Simulation summary

PtSSe in P-3m1, sheet, 2 layers | DFT (LDA) | ionization potential (IP): 6.18 eV
Ag₃Cu₂Al₂ (112̄0) surface in R3m, 4.2 Å thick | PET-MAD-S 1.6 (machine-learned potential) | surface formation energy: 1.26 J m⁻²
UBiTe in P4/nmm, (101) surface, 7.8 Å film | DFT (LDA) | magnetic moment: 0.89 μB/atom
RbKCu2H4 in F-43m | MN12-L | electron band mass: 0.26 mₑ
WIr8 in I4/mmm, (001) surface, 3.8 Å film | DFT (LDA) (remark: doubtful) | density of states within about 0.2 eV of the Fermi energy: 1.702 states/eV per atom
CoNiCu₆ (112̄0) surface in P3m1, 3.7 Å thick | DFT-PBEsol | density of states within about 0.2 eV of the Fermi energy: 0.653 states/eV per atom | spin polarization ratio near the Fermi energy: -49.50 % | maximum site-projected spin moment: 1.904 μB
Y3CuAl3Si2 in P-62m, (10-10) surface, 11.9 Å film | r²SCAN+SOC | surface formation energy: 1.25 J m⁻²
BaCo2N2 in I4/mcm | vdW-DF2 | density of states within about 0.2 eV of the Fermi energy: 0.206 states/eV per atom
YScAuAg in F4̄3m | DFT-HSE06 (remark: doubtful: it includes the strain energy of another functional's geometry) | E_f: -0.59 eV per atom
Fe₂CoGaC in P2/m, zinc dopant on a gallium site, substituted fraction x = 1/6 | DFT-r2SCAN | a: 3.786 Å | cell parameter along the b axis: 3.785 Å | c-axis length: 3.782 Å | avg. dopant–NN distance (12 neighbors): 2.692 Å | per-atom volume change ΔV/V_0: -0.045 %
Sc5ZrSb6 in C2/m | r²SCAN+D3(BJ)-ATM | density of states within about 0.4 eV of the Fermi energy: 0.284 states/eV per atom
HgSbP in P3m1 | DFT-PBEsol | wavenumber of the lowest-lying optical phonon at the Brillouin zone centre (negative if imaginary): 75.47 1/cm